DFT-r2SCAN predicts that a Zn atom (with a share of the trapped electrons; neighbours O at 1.97, 1.99 and 2.07 Å; nearest metal Zn at 2.51 Å; 1.59 Å from the defect) at an O vacancy (charge 0; the missing O was bonded to 4 Zn; nearest metals Zn at 1.6 Å, Zn at 1.8 Å, Zn at 1.8 Å, Zn at 2.2 Å and Zn at 2.7 Å) in In-Zn-O in the amorphous phase (In:Zn at. ratio 1:5) (remark: such values missed their lab check; a learned potential made the glass; it may ionize in a larger cell) has a ⁶⁷Zn quadrupolar coupling constant C_Q of -21.5 MHz and an EFG asymmetry parameter η of 0.48.

HSE06 on r²SCAN geometries predicts that a Zn atom (bonded to 4 O; 3.01 Å from the defect) at an O vacancy holding one H (charge -1; as H on metal; the missing O was bonded to 5 Zn; nearest metals Zn at 2.0 Å, Zn at 2.0 Å, Zn at 2.2 Å, Zn at 2.4 Å and Zn at 2.5 Å) in amorphous Ga-Zn oxide (Ga:Zn = 1:5) (remark: such values missed their lab check; a learned potential made the glass; it may ionize in a larger cell; metals trap two of the electrons, and in HSE06 such forms are almost never as stable as charge +1) has a ⁶⁷Zn quadrupolar coupling constant C_Q of 32.9 MHz.